{"formula": "LaCu2Ge2", "sg": "I4/mmm", "case": "(112) surface", "xc": "RPBE", "adsorption energy of whole N2 in RPBE [eV]": -0.14}
{"formula": "Th2Zr3Si4(110)", "sg": "P41212", "xc": "RPBE", "adsorption energy of whole N2 in RPBE [eV]": -2.04}
{"formula": "Ti3CO2(010)", "sg": "Fddd", "xc": "RPBE", "adsorption energy of whole N2 in RPBE [eV]": -0.41}
{"formula": "CoNiSi(210)", "sg": "Pnma", "xc": "RPBE", "adsorption energy of whole N2 in RPBE [eV]": -0.58}
{"formula": "La2AgSi3(111)", "sg": "Fmmm", "xc": "RPBE", "adsorption energy of whole N2 in RPBE [eV]": -0.16}
{"formula": "eta-TiNi3(0001)", "xc": "RPBE", "adsorption energy of whole N2 in RPBE [eV]": -0.23}
{"formula": "Fe3Co2Al3(11-20)", "sg": "R3m", "xc": "RPBE", "adsorption energy of whole N2 in RPBE [eV]": -0.51}
{"formula": "Y2CuSi3(111)", "sg": "Fmmm", "xc": "RPBE", "adsorption energy of whole N2 in RPBE [eV]": -0.20}
{"formula": "ZrZn(110)", "sg": "Pm-3m", "xc": "RPBE", "adsorption energy of whole N2 in RPBE [eV]": -0.96}
{"formula": "DyRu2B(101)", "sg": "Pnma", "xc": "RPBE", "adsorption energy of whole N2 in RPBE [eV]": -1.68}
{"formula": "Er2FeGa8(001)", "sg": "P4/mmm", "xc": "RPBE", "adsorption energy of whole N2 in RPBE [eV]": -0.26}
{"formula": "MgTi3Ni4(0001)", "sg": "R-3m", "xc": "RPBE", "adsorption energy of whole N2 in RPBE [eV]": -1.43}
{"formula": "Ca2Rh3Zn(01-12)", "sg": "R-3m", "xc": "RPBE", "adsorption energy of whole N2 in RPBE [eV]": -0.91}
{"formula": "inverse perovskite Ti3InN(100)", "xc": "RPBE", "adsorption energy of whole N2 in RPBE [eV]": -2.05}
{"formula": "FeCo5Al4", "sg": "P4/mmm", "case": "(110) surface", "xc": "RPBE", "adsorption energy of whole N2 in RPBE [eV]": -0.52}
{"formula": "Sr4In2N(101)", "sg": "I41/amd", "xc": "RPBE", "adsorption energy of whole N2 in RPBE [eV]": -0.19}